{"compound": "tetragonal Ba2 Bi5 Ga1", "space_group": "I4mm", "system": "neutral vacancy on the Ga sublattice, pure-element reservoirs, 32-atom supercell", "method": "LDA", "remark": "doubtful: it includes the strain energy of another functional's geometry", "formation energy [eV]": 0.30}